| Crystal | Case | Theory | Remark | Intrinsic coercive field from the maximum slope of the switching path, forward [MV/cm] | Backward intrinsic coercive field (maximum-slope estimate from the switching path) [MV/cm] |
|---|---|---|---|---|---|
| wurtzite-type ZnO containing Sn at 4.17% of cation sites and charge-balancing cation vacancies at 4.17% of cation sites | no applied stress, one quasirandom Zn44Sn2O48 supercell, single-domain homogeneous reversal by way of the h-BN-type structure | DFT-LDA | the same calculation in r2SCAN+rVV10 missed its lab check; real films switch at far lower fields | 11.6 | 12.3 |